{"compound": "Pm-3m Cu3Au(100) on Cmce Ba2PdF6(100)", "method": "r2SCAN+rVV10", "remark": "this method failed a lab check: work of separation", "work of separation [J m⁻²]": 0.62}
{"compound": "SnS(100) [Pnma] covered by RhTe(10-11) [P6_3/mmc]", "method": "r2SCAN+rVV10", "remark": "this method failed a lab check: work of separation", "work of separation [J m⁻²]": 0.59}
{"compound": "Si2N2O(100) [Cmc2_1] covered by SrPd2(111) [Fd-3m]", "method": "r2SCAN+rVV10", "remark": "this method failed a lab check: work of separation", "work of separation [J m⁻²]": 2.47}
{"compound": "P4mm BaTiO3(100) on I-4 ZnAl2Se4(100)", "method": "r2SCAN+rVV10", "work of separation [J m⁻²]": 0.30, "shortest interatomic distance across the interface [Å]": 2.81, "interface dipole potential [eV]": 0.88}